DFT results

crystal	space group	system	theory	remark	result
ordered Ge0.375Si0.625	R3m, #160	-	DFT (PBEsol)	-	lattice parameter a 3.911 Å; cell length c 38.23 Å
ordered In0.5Ga0.5N	P3m1, #156	-	DFT (PBEsol)	-	lattice parameter a 3.354 Å; cell length c 5.500 Å; density ρ 6.587 g cm⁻³; average nearest-neighbor distance 1.993 Å; shortest nearest-neighbor distance 1.922 Å
indium mononitride(1 1 0) slab	F-43m, #216	3.6 Å film	DFT (PBE)	-	average nearest-neighbor distance 2.071 Å; slab thickness between the outermost nuclei 1.823 Å; shortest nearest-neighbor distance 2.071 Å
sodium tetrathioarsenate(0 0 1) slab	I-43m, #217	7.0 Å film	PET-MAD-S 1.6 (machine-learned potential)	-	surface energy γ 0.30 J m-2
ordered Ta0.5Nb0.5B(0 1 0) slab	Amm2, #38	8.2 Å film	DFT (PBEsol)	-	E_vac − EF 4.18 eV
WSeTe	-	neutral W vacancy in a sheet, 36-atom cell, from the pure elements	revPBE	doubtful: it includes the strain energy of another functional's geometry	formation energy E_f 3.76 eV
SiGe2N4	Imma, #74	-	DFT (PBEsol)	-	average distance d_avg from Ge to the 4 nearest atoms 1.931 Å
ordered Si0.5Ge0.5O2	P2_1, #4	-	rigid-ion Morse (force field)	-	mean atomic volume 17.6 Å³/atom